Simulation summary

[r²SCAN+D3(BJ)] CaMg4Si2Sn2Sr [Amm2], using the SrCaMg4Ga2Sn2 cell parameters: density of states within about 0.2 eV of the Fermi energy = 0.328 states/eV per atom
[rev-vdW-DF2] AuCMn2 [C2/m]: net magnetization = 1.3 μ_B/atom
[PET-MAD-S 1.6+D3(BJ) (machine-learned potential)] AlGaSb2 [Pmc21]: arithmetic mean of the Voigt and Reuss shear moduli = 28.76 GPa, VRH Young's modulus = 72.94 GPa, Poisson's ratio νH in the Hill approximation = 0.268, empirical Vickers hardness estimate = 4.343 GPa, longitudinal sound speed in the polycrystalline material = 4.299 km/s, S-wave velocity of the polycrystalline material = 2.420 km/s; vs experiment: Al0.5Ga0.5Sb (alloy, F-43m): Knoop hardness 335 kgf/mm² (polycrystal)
[DFT-HSE06] Bi2CdCs2Sr [P-4m2]: lowest zone-centre optic mode frequency (negative when imaginary) = 38.36 cm⁻¹
[DFT-HSE06] AuCu2In2 [P3m1] (remark: doubtful: it includes the strain energy of another functional's geometry): formation energy from the elements = -0.1 eV/atom
[DFT-r2SCAN] As3GaIn4Sb2 [R3m], at a pressure of 1.5 GPa: ΔV/V0 = -2.696 %
[TM] CrSe2Ti [P-31m] (remark: doubtful): formation energy from the elements = -0.7 eV/atom
[DFT-HSE06] BaO9Sn2Sr2Zr [P3m1]: formation energy from the elements = -2.6 eV/atom
[DFT-HSE06] Ca2SiF8 [C2/m]: theoretical VBM–CBM gap = 9.6 eV
[AM05] GeNaP [R3m] (remark: doubtful: it includes the strain energy of another functional's geometry): formation energy from the elements = -0.3 eV/atom
[PET-OMAD-S (machine-learned potential)] AgCNS [R3m]: formation energy from the elements = 0.3 eV/atom; vs experiment: AgCNS (C2/c): formation enthalpy 21 kcal/mol
[DFT (LDA)] BaP2Zn2 [P-3m1]: theoretical VBM–CBM gap = 0.3 eV
[DFT-PBEsol] CuMgNi [Imma]: lowest zone-centre optic mode frequency (negative when imaginary) = 103.7 cm⁻¹, electron-phonon coupling strength λ = 0.176, mean free path le of conduction electrons at 300 K = 13.61 nm
[MS0] InN3W [P21/m]: volume per atom = 15 Å3/atom
[HSE12s+SOC] C4NbRuW2 [Cmm2]: volume per atom = 10 Å3/atom
[DFT-HSE06] BaOs2O6 [P-31m]: bulk modulus K = 103 GPa
[DFT-r2SCAN] cassiterite (tin(IV) oxide), sheared by +1.2% between the [001] and [110] axes: lowest zone-centre optic mode frequency (negative when imaginary) = 119.4 cm⁻¹
[PET-OMAD-S (machine-learned potential)] IrNbTaV [F-43m] (remark: without LO-TO splitting): highest phonon wavenumber at q = 0 (without LO–TO splitting) = 242 cm⁻¹
[DFT-HSE06] AlGeS2 [R-3m], on the lattice of AlSnS2 (remark: doubtful: the average over energy may be far from the value at the Fermi level itself, and can even change the other way): density of states within about 0.2 eV of the Fermi energy = 0.210 states/eV per atom
[DSH] Li3S3TaTe [R3m]: theoretical direct gap Eg,dir = 4.990 eV
[DFT-PBEsol] VAs (vanadium monoarsenide) [I41md]: volume per atom = 15 Å3/atom
[r²SCAN+SOC] N2Nb2RuTi [Imm2]: formation energy from the elements = -0.8 eV/atom
[r²SCAN+D3(BJ)] ε-Hf3N2 (remark: without LO-TO splitting): highest phonon wavenumber at q = 0 (without LO–TO splitting) = 527 cm⁻¹
[PBEsol+D3(BJ)] Na5PS [P4/mmm] (remark: doubtful): orientationally averaged effective hole mass (harmonic average) = 0.707 m_0